DFT results

With r²SCAN+rVV10, we obtain for orthorhombic (NH₄)₂C₂O₄·H₂O [P2₁2₁2, No. 18] an ω_max of 3410 cm-1, a maximum ω_LO(Γ) of 3410 cm-1, a phonon band center of 1199 cm-1, a Debye temperature θ_D from the average phonon frequency of 2300 K, a maximum phonon gap of 1294 cm-1 and a zero-point vibrational energy of 223.0 meV/atom.

Calculations on SrTm2O4 [Pnma] (at 600 K) with r²SCAN yield a Λ_median of heat-carrying phonons of 14 nm, a thermal-conductivity-weighted median phonon group velocity of 2.6 km/s and a median τ of heat-carrying phonons of 4.9 ps.

With HSE06 + spin-orbit coupling, we obtain for free carriers (electrons) in tetragonal WGe₂ [I4/mmm, No. 139] a 900 K Seebeck coefficient when doped to 1e+18 carriers per cubic centimeter of -19 uV/K, a 900 K Seebeck coefficient when doped to 1e+19 carriers per cubic centimeter of -19 uV/K, a 900 K Seebeck coefficient when doped to 1e+20 carriers per cubic centimeter of -22 uV/K and a 900 K Seebeck coefficient when doped to 1e+21 carriers per cubic centimeter of -42 uV/K.

With r²SCAN, we obtain for rhombohedral CsK(ClO₄)₂ [R-3m, No. 166] a high-frequency dielectric constant of 2.18, a refractive index of 1.48, a refractive index anisotropy (Δn) of 0.006, a reflectivity below the band gap of 0.037, an electronic polarizability α_e of 13.9 Å³ per formula unit and a frequency of the highest polar LO mode of 1178 cm-1.